1. bulk Al0.67Sc0.33N in the wurtzite structure, ordered alloy with zigzag chains of the rarer cation, at -2% biaxial strain in its (0001) plane: PBEsol on r2SCAN+rVV10 geometries (remark: not checked against measurements) computed band-gap energy 3.04 eV